First-principles data

According to G0W0 from r2SCAN, GaAl7P8 (F-43m) has a calculated band gap by G0W0 of 2.59 eV.
At the r2SCAN+rVV10 level, HgMg2Se3 (P-4m2) shows a binding energy of a hydrogen-like donor of 24.8 meV, an orbital radius of a hydrogen-like donor of 27.6 Å and a static permittivity that screens a point charge of 10.6.
At the HSEsol level, Ge38I8NbSb7 (R3) shows an energy of formation of -0.04 eV per atom.
According to HSE06, Ga2O4Sn (Ama2) has a calculated band gap of 4.16 eV.
According to B3LYP, C12Cd11N24Ti (C2/m) has a volume of 13.6 Å³ per atom.
According to r²SCAN, a (0 1 3)-oriented surface of Rh2Si (Pnma) has a work function of 4.84 eV.
At the r2SCAN+rVV10 level, Na2ZnSiO4 (Pc) shows a density of 3.43 g/cm³, an energy above competing phases of -18 meV/atom and a cohesive energy of 4.89 eV/atom. Measurements on it find a density of 3.4 g/cm³ (single crystal).
According to r²SCAN, AsMg2P3Si2 (C2) has a density of 2.64 g/cm³, an energy above competing phases of 2 meV/atom and a cohesive energy of 3.72 eV/atom.